r²SCAN predicts that HfPdAl (Pnma, No. 62) has a reflectance (450 nm) of 48 %, a reflectance (550 nm) of 49 %, a reflectance (633 nm) of 56 % and a reflectance (650 nm) of 57 %.
r2SCAN+U gives Li3Cr4O8 (R-3m, No. 166) an electron density of states mass of 12 m_e, an effective density of conduction states at 300 K of 1.1e+21 per cm³, a distance to the next conduction band of its spin of 1.79 eV, a hole mass of 3.9 m_e, a hole density of states mass of 5.0 m_e and an effective density of valence states at 300 K of 2.8e+20 per cm³.
r2SCAN+rVV10 gives Cs8H5F3 (R-3m, No. 166) a mean electron effective mass of 0.69 electron masses.
r²SCAN gives LiBaNpO5 (C2/c, No. 15) a volume of 16.1 Å³ per atom.
r2SCAN+rVV10 predicts that AuS (C2/m, No. 12) has an electron mass (along b) of 0.24 m_e, an electron mass (at 2° from a) of 0.26 m_e and an electron mass (at 2° from the normal to the ab plane) of 12 m_e.
r²SCAN gives NbVMoFe (F-43m, No. 216) a states at the Fermi level per eV per atom of its element (Nb 4d) of 0.53, a states at the Fermi level per eV per atom of its element (V 3d) of 0.60, a states at the Fermi level per eV per atom of its element (Mo 4d) of 0.33 and a states at the Fermi level per eV per atom of its element (Fe 3d) of 0.54.
r²SCAN predicts that NiRh12Ir3 (P4/mmm, No. 123) has a volume of 13.7 Å³ per atom.
r2SCAN+rVV10 gives C3H10N2O3 (P21/c, No. 14) a nearest neighbours (H–O) of 0.98 Å, a nearest neighbours (H–N) of 1.01 Å, a nearest neighbours (C–H) of 1.09 Å and a nearest neighbours (C–O) of 1.27 Å.